DFT results

We ran MACE-MPA-0 (machine-learned potential) on a neutral Al-on-Y antisite in YAlO3 (Pnma) (40-atom cell, from the pure elements) and found that its defect formation energy is 3.39 eV.
We ran SCAN on InGa2Al3P2N4 (Cm, No. 8) and found that its energy of mixing from InGa2Al3P6 and InGa2Al3N6 in the P1 structure is 275.0 meV/atom.
We ran DFT (PBEsol) on the (100) rutile rhodium dioxide surface (6.7 Å thick layer) and found that its work function is 6.32 eV.
We ran MACE-MPA-0 (machine-learned potential) on LiCd3 (Pm-3m, No. 221) and found that its elastic Debye temperature is 180.7 K.
We ran MACE-MPA-0 (machine-learned potential) on Ni2Cu2Al3 (C2/m, No. 12) and found that its lowest optical phonon at the zone centre (negative if imaginary) is 115.3 cm⁻¹.
When CdZn4S4Te (R3m) is calculated with DFT (PBE), the energy of formation is -0.65 eV/atom.
We ran LAK on the (110) YSc4N5 surface (I4/m, No. 87) (20.4 Å thick layer) (remark: doubtful: it includes the strain energy of another functional's geometry) and found that its surface energy is 1.99 J/m2.
When a neutral Se vacancy in TaWS3Se (P3m1) (24-atom cell) is calculated with PBE+D3(BJ) (remark: doubtful), the density of states within about 0.4 eV of the Fermi level is 0.404 states/eV per atom.